RPBE predicts that S substituting for Si at the (111) twin boundary in MnP-type NiSi (0.88 solute atoms per nm²) (remark: not checked against measurements) has an E_seg (best site, relative to the matching site in bulk NiSi, negative if bound) of -0.49 eV.